MACE-MPA-0 (machine-learned potential) predicts that ScNbSn4 (I422, no. 97) (+1.5% biaxial strain in the (110) plane, other dimensions held) has an energy relative to the unstrained cell of 4.322 meV/atom and a mean in-plane stress, positive in tension of 1.875 GPa.
CHGNet 0.3.0 (machine-learned potential) predicts that HgZn3S4 (P-4m2, no. 115) (+2.4% biaxial strain in the (001) plane, other dimensions held) has an energy relative to the unstrained cell of 8.622 meV/atom and a mean in-plane stress, positive in tension of 2.549 GPa.
LDA gives V2WMoS8 (Pmm2, no. 25) (-0.75% biaxial strain in the (010) plane) an energy relative to the unstrained cell of 1.584 meV/atom and a mean in-plane stress, positive in tension of -2.061 GPa.
GGA-PBE predicts that Zr3HfO8 (P-4m2) (+0.75% biaxial strain in the (001) plane) has an energy relative to the unstrained cell of 2.156 meV/atom and a mean in-plane stress, positive in tension of 3.997 GPa.